First-principles data

Formula	System	Method	Remark	net atomic charge on the attacked C (Bader) [e]	Bader charge on the other C of the double bond [e]	Atoms-in-molecules (AIM) net charge of the molecule's chlorine [e]	Bader charge q(H) of the transferred atom [e]
a-C:H network whose H atomic fraction is 36% (represented by C96H54)	reaction C=C + HCl → C(Cl)-CH of one molecule with one C=C bond, at one 1.34 Å bond picked for a low transition state, with the attacked C bonded to 3 C, and the double bond's other C to 1 H and 2 C at angles of 110° and 126° to the bond, at the transition state	r2SCAN+rVV10	the glass is a bond-switching model	-0.08	-0.08	-0.71	0.26